[HSEsol] CsAcF4 in P4/mmm, +1% uniaxial strain along [001]: calculated band gap = 7.95 eV
[r²SCAN+rVV10] TiRb2Br4Cl2 in I4/mmm: volume = 29.7 Å³/atom
[r2SCAN meta-GGA] HfTiNbGa in Cmm2: volume = 17.9 Å³/atom
[GGA-PBEsol] zincite (zinc oxide), +2.4% biaxial strain in the (10-10) plane: energy relative to the unstrained cell = 7.914 meV/atom, mean in-plane stress, positive in tension = 4.548 GPa